[DFT (LDA)] silver indium telluride chalcopyrite, (110)-oriented surface, 4.5 Å film: surface energy = 0.3 J/m²
[DFT-PBEsol] monoclinic Al6TaTi (C2/m), (010)-oriented surface, 9.5 Å film: surface energy = 2.1 J/m²
[DFT-PBE] MgSnSTe (R3m), (11-20) surface, 14.2 Å film (remark: doubtful: it includes the strain energy of another functional's geometry): surface energy = 0.2 J/m²
[SevenNet-0 (machine-learned potential)] tetragonal Hf2N3Ti (I4/mmm), (110)-oriented surface, 8.9 Å film: surface energy = 1.2 J/m²
[DFT-PBE] tetragonal HfO6SnSr2 (I4/m), (100)-oriented surface, 11.5 Å film: surface energy = 1.1 J/m²
[DFT (LDA)] tetragonal NZr2 (P42/mnm), (001)-oriented surface, 4.9 Å film (remark: doubtful: it includes the strain energy of another functional's geometry): surface energy = 2.5 J/m²
[DFT-r2SCAN] Al2CO (Ima2), (010) surface, 7.8 Å film (remark: doubtful: it includes the strain energy of another functional's geometry): surface energy = 1.5 J/m²
[PW91] rhombohedral AsK4PZn (R3m), (11-20)-oriented surface, 11.3 Å film (remark: doubtful: it includes the strain energy of another functional's geometry): surface energy = 0.3 J/m²
[DFT-PBEsol] orthorhombic MoSi6TaW (Fmm2), (100)-oriented surface, 9.1 Å film: surface energy = 2.4 J/m²
[WC] rhombohedral BGaSb2 (R3m), (11-20)-oriented surface, 8.0 Å film (remark: doubtful: it includes the strain energy of another functional's geometry): surface energy = 0.5 J/m²
[DFT-PBE] orthorhombic BiSbYb (Amm2), (010)-oriented surface, 6.9 Å film: surface energy = 0.7 J/m²
[PET-OMat-S+D3(BJ) (machine-learned potential)] rhombohedral silver bismuth disulfide (R-3m), (11-20)-oriented surface, 4.1 Å film: surface energy = 0.3 J/m²